Calculated properties

* hexafluoroacetylacetone (enol) adsorbed on bare θ-TaN(0001), ending in Ta, coverage 1.12 per nm², reacted: split into C5HO2F6 (on Ta) and H (on Ta), 1 O-H bond opened: rev-vdW-DF2 (remark: the same calculation in r2SCAN+rVV10 missed its lab check; the surface is metastable, as it has a lower form; other products may be lower) reactive adsorption energy from the gas (negative if exothermic) -6.40 eV
* acetone adsorbed on Si(100)-(2×1), with one H on each dimer atom, coverage 0.85 per nm², reacted: C3H7O (with H from the surface, on Si): HSE06-D3//r2SCAN+rVV10 (remark: not checked against measurements; other products may be lower) reactive adsorption energy from the gas (negative if exothermic) -1.75 eV